compound	symmetry	case	method	remark	result
Br<sub>2</sub> adsorbate on a bare m-ZrO<sub>2</sub>(-111) slab	-	undissociated, 0.75 molecules/nm²	HSE06-D3//r2SCAN+rVV10	not checked against measurements; at best metastable, as a reacted form is lower in r2SCAN+rVV10	ΔE<sub>ads</sub> (negative means binding) -0.89 eV
single Pt adatom at a triangular-microfacet step edge (B step) on the (111) face of Ag	-	-	transition-state theory on RPBE with r2SCAN+rVV10's prefactor	the same calculation in r2SCAN+rVV10 missed its lab check on barriers; the adatom is metastable, as it's lower once it enters or rearranges the surface; only a scale, as the barrier is under 3 kT	Γ<sub>hop</sub> per path on the terrace at 25 °C 2.2e+11 s⁻¹; Γ<sub>hop</sub> per path on the terrace at 100 °C 3.1e+11 s⁻¹; Γ<sub>hop</sub> per path on the terrace at 250 °C 4.6e+11 s⁻¹; Γ<sub>hop</sub> per path on the terrace at 400 °C 5.7e+11 s⁻¹
O vacancy near the interface of SiO2 on Si3N4 (model 2)	-	d = 3.2 Å from interface 1 into a-SiO<sub>2</sub>, local coordination 2 × Si	TASK	one site in one model; a metastable level in HSE06; the same calculation in HSE06 missed its lab check	Fermi level above the amorphous Si<sub>3</sub>N<sub>4</sub> VBM at which charge states +2 and +1 have equal formation energy 0.23 eV
bixbyite In2O3	Ia-3	interstitial O, charge -2, C3 symmetry	HSE06 at r2SCAN's lattice	-	⟨d(O–In)⟩ (defect O, 4 neighbors, 80-site cell, 1 k-point) 2.149 angstrom
clean monoclinic HfO<sub>2</sub>(-111) surface	-	Br atom (bonded to 2 Hf of the surface) of reacted SiBr4 (split into Br3Si (on Hf and O) and Br (on Hf)), θ = 0.76 nm⁻²	r2SCAN+rVV10	other products may be lower	d<sub>min</sub>(Br_ads–Hf_surf) 2.69 angstrom; length of the longest bond from bromine to surface hafnium 3.27 angstrom; height along the surface normal, measured from the adsorbate-free slab's topmost heavy atom 1.1 angstrom
reaction Mo(C6H6)(CO)3* → Mo(cyclo[CCHCHCHCHCH])(CO)3* + H* on Mo(110) precovered with 11.4 O per nm²	-	lateral cell area: 1.75 nm²	optB88-vdW//rev-vdW-DF2	the same calculation in rev-vdW-DF2 missed its lab check on clean surfaces' barriers; the layer has a lower arrangement that the search missed; the layer rearranges into a higher form than its reference, and a lower one may exist; any barrier to entering the layer is left out	transition-state energy relative to the gas-phase reactant 0.13 eV
bilayer of BiTeBr (Br-Bi-Te from the bottom) on BiTeBr (Te-Bi-Br from the bottom) in AbC AbC stacking	-	registry given bottom first, anions in caps	r2SCAN+rVV10	not checked against measurements	perpendicular distance between facing atomic planes of neighbouring layers 2.983 angstrom; interlayer shear frequency ω<sub>S</sub> in the rigid-layer model 11.9 cm⁻¹; ω<sub>LBM</sub> (rigid layers) 21.4 cm⁻¹
gaseous Zr(NMe2)3(OSiH3)⁻	-	doublet, anion of: tris(dimethylamido)(siloxo)zirconium	ωB97X-D3(BJ)	the ion is at best metastable	Hirshfeld spin population on the siloxo ligand 0.04
dangling bond on a silicon atom with two Si and one O nearest neighbors, in the vicinity of the SiO<sub>2</sub>/Si(001) interface	-	1.2 Å into the Si from interface 1, total charge 0, reaction: Si-H + NH3 → Si-NH2 + H2	HSE06 + transition-state theory with a kT/h prefactor	one path at one site in one model; not checked against measurements	log10 k<sub>f</sub> (k<sub>f</sub> in s⁻¹, ZPE-corrected) at 125 °C 4.4; log10 k<sub>f</sub> (k<sub>f</sub> in s⁻¹, ZPE-corrected) at 400 °C 8.1; log10(k<sub>reverse</sub> [s⁻¹]) at 125 °C, incl. ZPE 1.8; log10(k<sub>reverse</sub> [s⁻¹]) at 400 °C, incl. ZPE 6.6
Ge(111)-Cl surface with 3.2 nm⁻² of additional adsorbed Cl on top of one Cl per top Ge atom	-	A = 1.25 nm² per surface cell	r2SCAN+rVV10	a rebuilt layer, which a real surface needn't reach; from a provisional projection	baseline mean ICOHP per surviving Ge–Ge back bond, prior to modification, surface Ge that goes on to bond 1 added Cl -5.23 eV; post-modification mean ICOHP of surviving Ge-Ge back bonds at surface Ge bonded to 1 added Cl -5.37 eV
Pd substituting for one W atom at a depth of 5.1 Å in Si-terminated tetragonal WSi<sub>2</sub>(112)	-	-	BEEF-vdW on rescaled rev-vdW-DF2 geometries	the same calculation in rev-vdW-DF2 missed its lab check on pure metals	substitution energy of Pd for W relative to bulk Pd and bulk W 1.37 eV
the reaction CH3F* → CH3* + F* on Si-terminated Mo5Si3(110)	-	-	optB88-vdW//rev-vdW-DF2	not checked against measurements	ΔE<sub>rxn</sub> (species adsorbed separately) -1.92 eV
aqueous-phase rupture of the Si–O linkage by HF in hafnium silicate modeled as the cluster SiF<sub>3</sub>-OHf(OH)<sub>3</sub>	-	extra explicit waters: 3, etchant: 1 M, mechanism: associative	r2SCAN-D4/SMD//B3LYP-D4	this method missed its lab check; the metal has fewer neighbors than in many solids, so may react far more easily than its film; the metal may hold too few waters; forms with a further bridge, which can be much lower, were left out	overall free-energy barrier ΔG‡ (25 °C, largest climb from the reactants or any earlier minimum) 37.9 kJ/mol; log10 of the Eyring rate constant per bond (s⁻¹) at 25 °C and 1 M etchant 6.2
Y adatom on freestanding monolayer 1T-PtSe<sub>2</sub>	-	-	HSE	depends on the cell's size; the same atoms are lower as another defect; not checked against measurements	binding energy of the free neutral atom to the sheet (positive if bound) 4.57 eV
AlAs	-	point defect Ge<sub>As</sub>, 1 × 10^20 defects per cm^3, each with charge +1 and 2 unpaired electrons, no phonon scattering by free carriers	HSE06 (partly with r2SCAN force constants) + T-matrix and Boltzmann transport	the same calculation in r2SCAN missed its lab check on dopants that give free carriers; the defect's scattering is probably a little low; leaves out scattering by the defect's spin or reorientation; rough, as its electronic state depends on the k-points	lattice thermal conductivity at 300 K with defect scattering from force-constant changes only 31.4 W/m·K
gas-phase oxidative addition of HBr to RhCl(PF3) to form RhHBrCl(PF3)	-	-	ωB97M-V//ωB97X-D3(BJ)	this method missed its lab check on activation energies	TS enthalpy relative to isolated reactants (triplet surface, T = 298 K) 4.5 kJ/mol
AlCu<sub>3</sub>	Pmmn, #59	freestanding 0.98-nm-diameter nanowire oriented along the [001] direction, stoichiometry Al<sub>7</sub>Cu<sub>21</sub>, 28 atoms per cell along the wire, b longer than a	r²SCAN	-	mean change in bond length after relaxation, relative to the as-cut structure -1.2 %; maximum transverse internuclear separation d<sub>max</sub> in the wire 8.9 angstrom
bond scission in adsorbed CH<sub>2</sub>CHCH<sub>2</sub> yielding CH<sub>2</sub>CHCH* + H* on the Ni/Si termination of NiSi(010) (Miller indices for b < a < c)	-	-	harmonic transition-state theory on rev-vdW-DF2	this method missed its lab check on barriers	log10 of the rate constant of the forward reaction in s⁻¹ at 200 °C 6.5; log10 of the rate constant of the forward reaction in s⁻¹ at 300 °C 7.6; log10 of the rate constant of the forward reaction in s⁻¹ at 400 °C 8.4; log10 of the reverse rate coefficient in s⁻¹ per surface site at 300 °C, for unit coverages of the reacting species 7.8
hydroxylated α-cristobalite SiO<sub>2</sub>(101) (single silanols, 4.9 OH/nm²)	-	reaction O-Si(SiCl3)(OH)2* + H2O → O-Si(OH)3* + SiHCl3 (co-reactant's ligand exchange; following O-H* + Si2Cl6 → O-Si(SiCl3)Cl2* + HCl and then O-Si(SiCl3)Cl2* + H2O → O-Si(SiCl3)Cl(OH)* + HCl and then O-Si(SiCl3)Cl(OH)* + H2O → O-Si(SiCl3)(OH)2* + HCl; the grafted Si is bonded to one O of the surface; SiCl3 = trichlorosilyl), lateral cell size 1.63 nm²	rev-vdW-DF2//r2SCAN+rVV10	r2SCAN+rVV10 missed its lab check on barriers; a higher saddle may lie on the way	forward barrier from the adsorbed state 1.06 eV; relative energy of the TS (separated reactants = 0) 0.31 eV; back-reaction barrier from the surface-bound products 1.68 eV
CH<sub>2</sub>C(CH<sub>2</sub>)NH* → CH<sub>2</sub>C(CH<sub>2</sub>)N* + H* on the Al-terminated NiAl(100) surface	-	-	RPBE//rev-vdW-DF2	-	activation barrier relative to the adsorbed reactant 1.29 eV
2-atom Sn nucleus on a Rh(111) substrate	-	lowest-energy geometry found, no chemical reaction with the support	RPBE	the same calculation in r2SCAN+rVV10 missed its lab check	E<sub>b</sub> = [n E<sub>adatom</sub>/slab − E<sub>cluster</sub>/slab − (n − 1) E<sub>slab</sub>]/n 0.04 eV; energy to remove one atom from the cluster as an isolated adatom 0.08 eV; binding energy per atom relative to free atoms (positive = bound) 4.11 eV
interstitial O near the interface of orthorhombic Hf0.5Zr0.5O2(100) on amorphous SiO2	-	1.0 Å into the amorphous SiO2 from interface 2, bonded to 1 O at charge +2, bonded to 1 Hf + 1 Si at charge -2	HISS	one site in one model; shallow levels aren't counted; includes a wider rearrangement of the stack; the defect moves or rebonds away from this site; its depth differs with its charge	favored charge state at E<sub>F</sub> = E<sub>V</sub> of orthorhombic Hf<sub>0.5</sub>Zr<sub>0.5</sub>O<sub>2</sub> 2 e; favored charge state at E<sub>F</sub> = E<sub>C</sub> of orthorhombic Hf<sub>0.5</sub>Zr<sub>0.5</sub>O<sub>2</sub> -2 e
wurtzite BeO	P63mc	interstitial Ag, in the lowest form on its migration path	GGA-PBEsol	a rival form or path lies close; not checked against measurements	relaxation volume in charge state 0 24.1 Å^3
amorphous Al2O3 with 7.2 OH per nm²	-	etch step *Al + *OH + HF(g) → *Al-F + H2O(g) (HF turning OH into H2O), 1.11 nm² cell	r2SCAN+rVV10	not checked against measurements; a barrierless path may exist; a better way to the gas may need less; one patch of a glass that a learned potential made; other bonds change too; the surface is metastable, as it has a lower form	effective barrier including desorption, defined as the largest rise from any state to a later state 0.96 eV
diamond (C)	-	nearest-neighbor C<sub>i</sub>–S<sub>C</sub> pair, charge-state-specific ground-state geometry	r²SCAN	-	charge-state +2 relaxation volume, Fermi level pinned to the valence band edge 17.1 Å^3; relaxation volume (charge state +2, electron reservoir at the CBM) 18.7 Å^3; minimum dE_f/dε over defect orientations for biaxial tensile strain in the (001) plane, q = +2, E<sub>F</sub> at the VBM -1101 meV/%; maximum dE_f/dε over defect orientations for biaxial tensile strain in the (001) plane, q = +2, E<sub>F</sub> at the VBM -614 meV/%; rate of change of the formation energy with uniaxial-stress tensile strain along [110], q = +2, Fermi energy at the valence band edge, lowest value over orientations -597 meV/%; upper limit over orientations of the formation energy vs. tensile strain slope, uniaxial stress along [110], charge +2, Fermi energy at the valence band edge -280 meV/%
reaction HF* → F* + H* on Al-terminated Al<sub>3</sub>Ti(110) precovered with 15.0 F per nm²	-	lateral cell area: 1.4 nm²	rev-vdW-DF2	not checked against measurements; the surface itself rearranges; the layer rearranges into a lower form than its reference; the layer rearranges into a higher form than its reference, and a lower one may exist; an adsorbed state may be short-lived; the layer has a lower arrangement that the search missed; may include a further rebuilding of the surface	ΔE<sub>rxn</sub> (species adsorbed separately) -1.59 eV
clean Si(001)-2×1	-	band of the umbrella of SnH3 bonded to Ge (one mode per cell) at the reacting site after the step SnH4(g) → SnH3* + H* (at neighbouring atoms of two dimers in one row (bare Ge and bare Ge)), 2.4 nm² cell	r2SCAN+rVV10	the product may have lower forms	band position (harmonic approximation) 638 cm⁻¹; harmonic wavenumber after deuteration (H → D) 455 cm⁻¹
zircon-type HfSiO<sub>4</sub>	-	nearest-neighbor Y<sub>Hf</sub>–P<sub>Si</sub> pair, charge +1, spin 1/2, about Cs symmetry, nucleus: Si with 4 O at 1.59 to 1.69 Å, 1.69 Å from the atom with the most spin	DD-PBE0 on HSE06 geometries	the isotropic part lacks core polarization	Fermi-contact hyperfine coupling a for silicon-29 27.9 MHz; axial component b of the ²⁹Si hyperfine tensor (A∥ = a + 2b) 1.08 MHz
adsorbate-free MgO(100)	-	one impact of a neutral 35 eV Ar atom, incident along the normal, aimed at a point 0.1 Å from the highest Mg atom, on a line that passes 0.10 Å from Mg at the top and 0.09 Å from O 2.1 Å below the top, slab at 0 K	r2SCAN molecular dynamics	the total energy wasn't well conserved; one trajectory, not a mean	total kinetic energy of the atoms remaining at the end of the 238 fs trajectory 10.35 eV; end-of-run PE gain (after 238 fs) 9.98 eV; time-integrated power lost through damping to the surrounding solid at the end of the 238 fs trajectory 12.44 eV
Hf<sub>0.25</sub>Zr<sub>0.75</sub>O<sub>2</sub>:Al (6.25 cat%) in the monoclinic P21/c phase with compensating V_O on 1.56% of sites	-	fully relaxed, single Zr<sub>23</sub>Hf<sub>7</sub>Al<sub>2</sub>O<sub>63</sub> SQS	GGA-PBEsol	not checked against measurements	ΔE relative to the polar Pca2_1 phase -48.5 meV per formula unit
α-As2Te3	C2/m	interstitial Ru, with the pure elements as reservoirs	HSE	a lower state may be missing; a hybrid suits this metal reservoir poorly; not checked against measurements	formation energy with the Fermi level at midgap 0.16 eV; energetically most favorable charge state, Fermi level halfway between VBM and CBM 2 e; defect formation energy ΔH<sub>D</sub>,q (q = +2, E<sub>F</sub> = E<sub>V</sub>) -0.57 eV; defect formation energy ΔH<sub>D</sub>,q (q = 0, E<sub>F</sub> = E<sub>V</sub>) 0.25 eV
CH<sub>3</sub>C(CH<sub>3</sub>)NCHCH<sub>2</sub>* → CH<sub>3</sub>C(CH<sub>3</sub>)NCHCH* + H* on the Al-terminated Ni<sub>2</sub>Al<sub>3</sub>(10-11) surface	-	-	r2SCAN+rVV10//rev-vdW-DF2	the same calculation in rev-vdW-DF2 missed its lab check	activation barrier relative to the adsorbed reactant 1.46 eV; transition-state energy relative to the gas-phase reactant -1.60 eV